Calculated properties

Compound & Symmetry & Case & Method & Remark & Result \\
\hline
ZrI2 & Pmn21 & sheet, 2 layers & HSE06@PBE & doubtful: the result may have an error that comes from the set-up or the analysis & conduction band minimum below the vacuum level 3.33 eV \\
NbSnS$_4$ & - & two-dimensional crystal & DFT (PBEsol) & - & a-axis length 3.490 angstrom; b 6.408 angstrom; thickness between the outermost atoms 2.893 angstrom \\